compound	space group	system	functional	volume [Å^3/atom]
Cd3SSe2	R3	+1% biaxial strain in the (0001) plane	PET-OMAD-S (machine-learned potential)	27.3